First-principles data

formula	space group	method	volume [Å³ per atom]
CdZnO2	R3m, #160	PBEsol	13.9